Relaxed structures from a DFT study of the gas-phase oxidative addition Rh(C2H4)2(acac) + SiH2Cl2 → RhH(SiHCl2)(C2H4)2(acac); acac: acetylacetonate

They can include metastable forms and fragments. Learned potentials proposed many of the starting structures.

A free molecule (9 C, 2 Cl, 17 H, 2 O, 1 Rh and 1 Si atoms, singlet), relaxed in ωB97X-D3(BJ):
32
pbc="F F F"
Rh -0.481 0.613 0.517
C -1.671 -1.392 0.209
H -1.663 -1.88 1.186
H -1.063 -1.854 -0.574
C -2.552 -0.393 -0.082
H -2.68 -0.049 -1.112
H -3.291 -0.05 0.646
C -1.1 0.459 2.572
H -2.17 0.666 2.649
H -0.754 -0.523 2.907
C -0.191 1.505 2.485
H 0.858 1.34 2.742
H -0.527 2.546 2.502
C 2.911 -2.226 0.699
H 3.514 -1.681 1.441
H 2.43 -3.066 1.224
H 3.567 -2.616 -0.089
C 1.837 -1.3 0.168
O 1.057 -0.825 1.035
C 1.793 -1.056 -1.23
H 2.554 -1.558 -1.828
C 0.896 -0.246 -1.94
C 1.043 -0.139 -3.441
H 1.845 -0.776 -3.834
H 0.088 -0.412 -3.917
H 1.248 0.911 -3.701
O -0.078 0.44 -1.477
Cl -0.674 4.234 -0.038
Si -1.709 2.436 -0.057
H -2.309 2.382 -1.409
Cl -3.313 2.796 1.227
H 0.584 1.715 0.517
